At the PBE0-D3(BJ)//ωB97X-D3(BJ) level, electron-attachment-induced H2O loss from gas-phase AlH2(OH2) giving AlH2⁻ (remark: not checked against measurements) shows a thermochemical threshold energy at 0 K of -0.37 eV.

At the ωB97M-V//ωB97X-D3(BJ) level, the gas-phase ion-pair formation e⁻ + GaH(NMe3) → GaH⁻ + NMe3⁺ + e⁻ (remark: not checked against measurements) shows a thermochemical threshold energy at 0 K of 8.24 eV.

At the B2GP-PLYP-D3(BJ)//ωB97X-D3(BJ) level, the gas-phase dissociative ionization e⁻ + Si(tBu)Cl3 → SiCl3 + tBu⁺ + 2 e⁻ (remark: not checked against measurements) shows a thermochemical threshold energy at 0 K of 10.35 eV.

At the r2SCAN-D4//ωB97X-D3(BJ) level, the appearance of H⁺ from gaseous AlH2(AsH3) under electron impact (co-products: AlH(AsH3) + 2 e⁻) (remark: not checked against measurements) shows a thermochemical threshold energy at 0 K of 16.18 eV.

According to PBE0-D3(BJ)//ωB97X-D3(BJ), the gas-phase dissociative ionization e⁻ + GaH2Ph → GaH2 + Ph⁺ + 2 e⁻ (remark: not checked against measurements) has a thermochemical threshold energy at 0 K of 11.84 eV.

At the PBE0-D3(BJ)//ωB97X-D3(BJ) level, the gas-phase ion-pair formation e⁻ + HfCpBr2 → HfCpBr⁺ + Br⁻ + e⁻ (remark: not checked against measurements) shows a thermochemical threshold energy at 0 K of 7.73 eV.

According to PBE0-D3(BJ)//ωB97X-D3(BJ), the gas-phase dissociative ionization e⁻ + NiH → Ni + H⁺ + 2 e⁻ (remark: not checked against measurements; the double hybrid and the other functionals disagree) has a thermochemical threshold energy at 0 K of 16.32 eV.

At the ωB97M-V//ωB97X-D3(BJ) level, the gas-phase dissociative ionization e⁻ + SbCl3(OH2) → SbCl2(OH2) + Cl⁺ + 2 e⁻ (remark: not checked against measurements) shows a thermochemical threshold energy at 0 K of 16.40 eV.

At the r2SCAN-D4//ωB97X-D3(BJ) level, dissociative electron attachment to gas-phase PbH yielding H⁻ and Pb (remark: not checked against measurements; an atom's spin-orbit lowering may be too small) shows a thermochemical threshold energy at 0 K of 1.27 eV.

According to PBE0-D3(BJ)//ωB97X-D3(BJ), the gas-phase dissociative electron attachment e⁻ + GeMeI → GeMe⁻ + I (remark: not checked against measurements) has a thermochemical threshold energy at 0 K of 2.10 eV.

According to ωB97M-V//ωB97X-D3(BJ), the gas-phase dissociative electron attachment e⁻ + 1-C4F8 → CF3CF2CFCF + F⁻ (parent molecule: octafluoro-1-butene) (remark: not checked against measurements) has a thermochemical threshold energy at 0 K of 2.16 eV.

According to ωB97M-V//ωB97X-D3(BJ), the gas-phase ion-pair formation e⁻ + ZnMe(NSi2H6) → ZnMe⁺ + NSi2H6⁻ + e⁻ (remark: not checked against measurements) has a thermochemical threshold energy at 0 K of 8.35 eV.

At the ωB97M-V//ωB97X-D3(BJ) level, the dissociation of an isolated SiFCl2 molecule into SiCl2 and F⁻ upon capture of a free electron (remark: not checked against measurements) shows a thermochemical threshold energy at 0 K of 1.13 eV.

According to B2GP-PLYP-D3(BJ)//ωB97X-D3(BJ), the gas-phase ion-pair formation e⁻ + pyrrole → C4H4N⁺ (SMILES C1=C[N]C=C1) + H⁻ + e⁻ (remark: not checked against measurements; a ground state's spin is unsure) has a thermochemical threshold energy at 0 K of 12.57 eV.

According to B2GP-PLYP-D3(BJ)//ωB97X-D3(BJ), the gas-phase dissociative electron attachment e⁻ + Ta(O)Me3 → Ta(O)Me2 + CH3⁻ (remark: not checked against measurements) has a thermochemical threshold energy at 0 K of 3.54 eV.

According to B2GP-PLYP-D3(BJ)//ωB97X-D3(BJ), the dissociative attachment process e + GeH2FCl → Cl + GeH2F⁻ in the gas phase (remark: not checked against measurements) has a thermochemical threshold energy at 0 K of 2.21 eV.